| crystal | space group | case | method | remark | result |
|---|---|---|---|---|---|
| Mg6ZnO7 | C2/m | Sb substituting for Mg (site 3 of 3), 1 in 18 | r²SCAN | - | net spin magnetisation per cell 0.999 μ_B; highest spin moment of any atom 0.207 μ_B |
| ZrNi | - | (001)-oriented slab, about 8 Å thick, with Pt for the outermost Ni | GGA-PBEsol | - | computed energy band gap 0.00 eV |
| rhombohedral GeSb₂SeTe₃ | R3m | isolated sheet, 2 layers | optB88-vdW | doubtful | vacuum work function 5.46 eV |
| (001)-oriented tetragonal Ta₂NbC₃ surface | I4/mmm | 13.4 Å film | GGA-PBEsol | - | vacuum work function 3.81 eV |
| Mo5B6 | Cmmm | - | r²SCAN | - | a-axis length 3.078 Å; unit-cell edge length b 22.37 Å; unit-cell parameter c 3.147 Å |
| hexagonal Ag₄B₃C | P6̄m2 | - | SevenNet-0 (machine-learned potential) | doubtful: the cell and its end members may not have kept one structure | excess enthalpy over a mechanical mixture of P63/mmc AgB and P63/mmc AgC -37.40 meV/atom |
| PdTa2S3Se3 | - | sheet | GGA-PBE | - | computed energy band gap 0.00 eV |
| (010)-oriented monoclinic Si₂GeN₄ surface | P2₁/m | 7.5 Å film | GGA-PBE | - | valence band maximum below the vacuum level 5.82 eV |